First-principles data

LaRhIn (space group P-62m), (10-10) surface, 13.1 Å film / DFT-PBEsol / work function φ: 2.90 eV
SrSn2Ge2, (11-20) film, about 10 Å thick (on the ordered crystal's own axes), with Pb for the outermost Sn / DFT-r2SCAN / work function φ: 3.73 eV
GaNiFeNb (space group I$\bar{4}$m2), (1 0 0) face, slab thickness = 3.8 Å / DFT-HSE06 / work function φ: 3.99 eV
PtLa (space group Cmcm), (1 0 0) face, slab thickness = 3.9 Å / DFT-PBEsol / work function φ: 2.47 eV
Ga$_{3}$PdIr$_{2}$ (space group P4/mmm), (1 0 1) face, slab thickness = 14.0 Å / r²SCAN+SOC / work function φ: 4.35 eV
AuV$_{4}$SiC$_{2}$ (space group P$\bar{6}$m2), (11$\bar{2}$0) face, slab thickness = 4.4 Å / rMS-RPBEl / work function φ: 3.92 eV
AuInSb (space group P3m1), (11-20) surface, 6.1 Å film / DFT-PBEsol / work function φ: 4.45 eV
cesium hexabromotungstate(IV) (space group Fm$\bar{3}$m), (1 1 0) face, slab thickness = 11.2 Å / mBEEF / work function φ: 4.64 eV
HfTaSe2Te2 (space group P2/m), sheet, 3 layers / r²SCAN+D3(BJ) / work function φ: 4.66 eV
V5Cr (space group Cmmm), (100) surface, 8.3 Å film / r²SCAN+rVV10 / work function φ: 4.79 eV
In$_{2}$Au$_{3}$Pd$_{6}$Sb (space group Immm), (0 0 1) face, slab thickness = 12.9 Å / DFT-r2SCAN / work function φ: 4.78 eV
La$_{2}$Sb (space group I4/mmm), (1 0 0) face, slab thickness = 9.1 Å / DFT-PBEsol / work function φ: 2.87 eV
Heusler InCu$_{2}$Gd, (1 1 0) face, slab thickness = 4.6 Å / DFT-HSE06 / work function φ: 3.14 eV
L21 AlNi$_{2}$Sc, (1 1 0) face, slab thickness = 4.2 Å / DFT-r2SCAN / work function φ: 3.51 eV
AlY$_{4}$Se$_{2}$ (space group Cmcm), (1 1 0) face, slab thickness = 7.6 Å / DFT-r2SCAN / work function φ: 3.18 eV
double perovskite PtNiLa$_{2}$O$_{6}$, (0 1 0) face, slab thickness = 8.5 Å / HSE12s (remark: doubtful) / work function φ: 5.62 eV
In4Bi (space group C2/m), (010) surface, 4.7 Å film / DFT-r2SCAN (remark: doubtful) / work function φ: 4.39 eV
Th2Ge (space group I4/mcm), (101) surface, 11.6 Å film / r²SCAN+rVV10 / work function φ: 3.03 eV
scheelite-type UGeO$_{4}$, (0 0 1) face, slab thickness = 8.2 Å / DFT-PBEsol (remark: doubtful) / work function φ: 4.18 eV
Cu$_{8}$As (space group I4/mmm), (1 0 0) face, slab thickness = 7.7 Å / DFT-r2SCAN / work function φ: 4.38 eV
Cu$_{2}$Pt$_{3}$ (space group P4/m), (1 1 0) face, slab thickness = 4.3 Å / DFT-r2SCAN / work function φ: 5.07 eV
V4Pt5Au (space group P4/mmm), (110) surface, 7.6 Å film / DFT-r2SCAN / work function φ: 4.93 eV
RhIrTi$_{4}$ (space group P4/mmm), (1 0 1) face, slab thickness = 8.7 Å / r²SCAN+SOC / work function φ: 3.27 eV
InZrSeS (space group R3m), (11$\bar{2}$0) face, slab thickness = 7.2 Å / DFT (LDA) / work function φ: 4.23 eV